{"formula": "bare Ru(0001) versus methylated amorphous SiO2 (a model of SiOCH), with 2.8 Si-CH3 and 1.4 OH per nm²", "case": "initial uptake of bis(ethylcyclopentadienyl)ruthenium after the inhibitor chlorotrimethylsilane (100 Pa; a layer with a one-molecule gap in each cell wherever it stays), precursor at 10 Pa", "xc": "transition-state theory on rev-vdW-DF2//r2SCAN+rVV10 (no better than guessing on published processes)", "remark": "this method missed its lab check on sticking probabilities; first steps on ideal surfaces, not a film's selectivity; one patch of a glass that a learned potential made; the limits are for a further step that takes 1 s or no time; the slab may have a lower form; this approach missed its lab check on selectivity; uptake on Ru(0001) may be too high; uptake on SiOCH may be too high", "log10 uptake-rate ratio, Ru(0001) over SiOCH, at 150 °C (lower bound)": 19.1, "upper limit of log10 of the uptake rate on Ru(0001) over that on SiOCH at 150 °C": 22.0}